Calculated properties

When CaGeN2 (I-42d) is calculated with strained cells' levels (r2SCAN, without spin-orbit coupling), the deformation potential constant E1 for electrons is 5.1 eV.
When Rb2SeS2 (Cmc2_1, No. 36) is calculated with strained cells' levels (r2SCAN, without spin-orbit coupling), the deformation potential constant E1 for electrons is 1.3 eV.
When ZnIn2TeS3 (P2/m, No. 10) is calculated with strained cells' levels (r2SCAN, without spin-orbit coupling), the deformation potential constant E1 for electrons is 3.3 eV.
We ran strained cells' levels (r2SCAN, without spin-orbit coupling) on TlGaO2 (Ima2) and found that its deformation potential constant E1 for electrons is 1.1 eV.
When Cd4GeSe6 (Cc) is calculated with strained cells' levels (r2SCAN, without spin-orbit coupling), the deformation potential constant E1 for electrons is 0.8 eV.
We ran strained cells' levels (r2SCAN, without spin-orbit coupling) on AgCd2AlS4 (Pmn21) (temperature: 600, bands: hse06, carriers: electrons, doping: 19) and found that its deformation potential constant E1 for electrons is 4.4 eV.
We ran strained cells' levels (r2SCAN, without spin-orbit coupling) on LiHgI3 (Cmc2_1, No. 36) and found that its deformation potential constant E1 for electrons is 1.5 eV.
We ran strained cells' levels (r2SCAN, without spin-orbit coupling) on InS (P6_3/mmc, No. 194) and found that its deformation potential constant E1 for electrons is 3.5 eV.
When zircon-type LuAsO4 is calculated with strained cells' levels (r2SCAN, without spin-orbit coupling), the deformation potential constant E1 for electrons is 5.0 eV.
When InSiS3 (P-31m, No. 162) is calculated with strained cells' levels (r2SCAN, without spin-orbit coupling), the deformation potential constant E1 for electrons is 3.8 eV.
When K2ZnTe2 (Ibam, No. 72) is calculated with strained cells' levels (r2SCAN, without spin-orbit coupling), the deformation potential constant E1 for electrons is 1.2 eV.
When ordered GaSb0.5P0.5 (I-42d, No. 122) (temperature: 300, bands: hse06, carriers: electrons, doping: 19) is calculated with strained cells' levels (r2SCAN, without spin-orbit coupling), the deformation potential constant E1 for electrons is 5.4 eV.
We ran strained cells' levels (r2SCAN, without spin-orbit coupling) on stannite CuZn2GaSe4 (I-42m) and found that its deformation potential constant E1 for electrons is 6.6 eV.
When HgBeTe2 (I-42d, No. 122) is calculated with strained cells' levels (r2SCAN, without spin-orbit coupling), the deformation potential constant E1 for electrons is 3.8 eV.
When Cd2SiS4 (I-42m, No. 121) is calculated with strained cells' levels (r2SCAN, without spin-orbit coupling), the deformation potential constant E1 for electrons is 4.4 eV.
When AgZn2InTe4 (I-4, No. 82) (temperature: 600, bands: hse06, carriers: electrons, doping: 19) is calculated with strained cells' levels (r2SCAN, without spin-orbit coupling), the deformation potential constant E1 for electrons is 5.5 eV.
When TlUO2(HSeO3)(SeO3) (P2_1/c, No. 14) is calculated with strained cells' levels (r2SCAN, without spin-orbit coupling), the deformation potential constant E1 for electrons is 0.8 eV.
When Zn2InPN4 (Pmn2_1, No. 31) is calculated with strained cells' levels (r2SCAN, without spin-orbit coupling), the deformation potential constant E1 for electrons is 5.7 eV.
When BaU2O7 (I4_1/amd, No. 141) is calculated with strained cells' levels (r2SCAN, without spin-orbit coupling), the deformation potential constant E1 for electrons is 0.4 eV.
When chalcopyrite CuAlSe2 (I-42d, No. 122) is calculated with strained cells' levels (r2SCAN, without spin-orbit coupling), the deformation potential constant E1 for electrons is 6.4 eV.
We ran strained cells' levels (r2SCAN, without spin-orbit coupling) on Cs2GeSe3 (C2/m) and found that its deformation potential constant E1 for electrons is 0.6 eV.
When CaAl2Sb2O7 (R-3, No. 148) (temperature: 900, bands: hse06, carriers: electrons, doping: 19) is calculated with strained cells' levels (r2SCAN, without spin-orbit coupling), the deformation potential constant E1 for electrons is 2.9 eV.
We ran strained cells' levels (r2SCAN, without spin-orbit coupling) on Cs2CdSnTe4 (I-42m, No. 121) and found that its deformation potential constant E1 for electrons is 1.0 eV.
When Mg2ZnS3 (Cc, No. 9) is calculated with strained cells' levels (r2SCAN, without spin-orbit coupling), the deformation potential constant E1 for electrons is 4.2 eV.